Crystal	Symmetry	System	Functional	Result
Ba2MgB2S6 (001)	C2/m, monoclinic	Ba-terminated, with 2 S beneath	r²SCAN	out-of-plane displacement of outer barium atoms (positive away from the slab centre) -0.20 angstrom
K2Na(CO3)(HCO3)·2H2O	Pnma	(010) surface, ending in K over O	r2SCAN+rVV10	E_surf 0.35 J/m2